Calculated properties

Calculations on the point defect Ir_Cu (site 1 of 2) in kesterite-type Cu2ZnSnSe4 (1 in 10) with r²SCAN+D3(BJ)-ATM yield a substitution energy of 2.72 eV.
Calculations on Zr substituting for Ti (site 5 of 5) in HfTi5C2N4 [Pmm2] (1 in 20) with r²SCAN+rVV10 (remark: doubtful: it includes the strain energy of another functional's geometry) yield a substitution energy of 0.16 eV.
Calculations on Bi substituting for Al (site 1 of 2) in Al4Zr2C5 [R-3m] (1 in 12) with HSE06 (remark: doubtful: it includes the strain energy of another functional's geometry) yield a substitution energy of 3.77 eV.
Calculations on the point defect P_Se (site 1 of 2) in Al1 La5 Se8 [I-4, #82] (1 in 16) with PBEsol (remark: doubtful) yield a substitution energy of 1.15 eV.
Calculations on the point defect Zr_Ta in Ge1 Ta1 W1 [P31m, #157] (1 in 9) with PBEsol yield a substitution energy of -0.75 eV.
With rMS-RPBEl, we obtain for Mo substituting for Al in L12 TiAl3 [Pm-3m] (1 in 24) (remark: doubtful: it includes the strain energy of another functional's geometry) a substitution energy of -0.20 eV.
With SevenNet-l3i5 (machine-learned potential), we obtain for B substituting for Zn (site 2 of 6) in CdZn6S7 [R3m] (1 in 18) a substitution energy of 2.17 eV.
With HSE06, we obtain for the point defect Au_Zr (6-fold site) in Zr3AlC2 MAX phase [P6_3/mmc, #194] (1 in 24) a substitution energy of 7.19 eV.
With HSE06, we obtain for the point defect Sn_Al (next to 1 Al) in Al4 Ca5 [C2/m, #12] (1 in 16) a substitution energy of -1.33 eV.
With HSE06, we obtain for the point defect Mg_Cu in Cu2 Sn1 Te3 [Cm, #8] (1 in 10) (remark: doubtful: it includes the strain energy of another functional's geometry) a substitution energy of -0.82 eV.
Calculations on Ge substituting for Ga in GaAl3P2As2 [Cmm2] (1 in 4) with PBEsol yield a substitution energy of 1.43 eV.
Calculations on the point defect Mg_Cu in Cu2 Ge1 S3 [Imm2, #44] (1 in 10) with PET-MAD-S 1.6 (machine-learned potential) yield a substitution energy of -1.71 eV.
With PBEsol+D3(BJ), we obtain for Se substituting for Te (site 3 of 3) in MgZn2Te3 [Cc] (1 in 18) (remark: doubtful: it includes the strain energy of another functional's geometry) a substitution energy of -0.64 eV.
With revTPSS, we obtain for the point defect Ti_Se in O4 Se1 Te1 [Cc, #9] (1 in 4) (remark: doubtful: it includes the strain energy of another functional's geometry) a substitution energy of -6.51 eV.
Calculations on the point defect F_O (site 1 of 2) in Ba3 Mo1 O6 [R-3, #148] (1 in 24) with r2SCAN yield a substitution energy of -0.92 eV.
Calculations on Rh substituting for Pt (site 3 of 3) in Pt3Al [P4/mbm] (1 in 24) with LDA (remark: doubtful: it includes the strain energy of another functional's geometry) yield a substitution energy of 0.30 eV.